Calculated properties

PBEsol run on Al3P2As [I-4m2, tetragonal] finished: cell parameter a = 3.918 Å, lattice parameter c = 16.61 Å, ρ = 2.837 g/cc, mean distance to the closest neighbouring atom = 2.389 Å, shortest Al–neighbor distance in the first coordination shell = 2.379 Å, longest Al–neighbour distance in the first coordination sphere = 2.438 Å
HSE06 run on Ir3Ge [I4/mcm, tetragonal] finished: bulk elastic modulus = 323 GPa
HSE06 run on CaPdZn6 [P4/mmm, tetragonal] finished: average volume per atom = 18.8 A^3/atom
TM run on MgNi2B2 [I4/mmm] finished: E_f = -0.25 eV atom⁻¹
vdW-DF3-opt2 run on Mg4IrCu [I422, tetragonal], P = 5 GPa finished: theoretical bandgap = 0.00 eV
PBEsol+SOC run on CsKFeGeTe4 [I222, orthorhombic] (remark: doubtful: the gap is so narrow that the bands may be crossed or inverted) finished: theoretical bandgap = 0.12 eV
HISS+SOC run on HgInAlTe4 [I-4] finished: lowest zone-center optical phonon frequency (negative if imaginary) = 44.43 cm^-1
vdW-DF2 run on KSnClI2 [P21/m, monoclinic] finished: average volume per atom = 39.9 A^3/atom
r²SCAN run on K3SbTe3 [R3m] finished: theoretical minimum direct energy gap = 1.175 eV
EV93 run on Ti2Pt2GeSn [R3m, rhombohedral] (remark: doubtful) finished: average ε_∞ = 19.47, mean long-wavelength refractive index = 4.413
DD-r2SCANH run on NaSr2AcTe2Se2 [P2/m, monoclinic], +3% [010] uniaxial strain finished: theoretical bandgap = 2.64 eV
r2SCAN+rVV10 run on Mg4ZnS5 [I-4m2] finished: E_f = -1.56 eV atom⁻¹